Computed values

hybrid DFT (HSE06) gives a beryllium substitutional on aluminum (BeAl) in InAlP₂ in P4̄m2 a minimum Be–P interatomic distance in charge state 0 of 2.23 angstrom, a Be displacement from the ideal lattice site, charge state 0 of 0.01 angstrom, a minimum Be–P interatomic distance in charge state -1 of 2.24 angstrom and a Be displacement from the ideal lattice site, charge state -1 of 0.01 angstrom.
DD-RSH-CAM predicts that a beryllium substitutional on gallium (BeGa) in GaP has a minimum Be–P interatomic distance in charge state -1 of 2.20 angstrom and a Be displacement from the ideal lattice site, charge state -1 of 0.04 angstrom.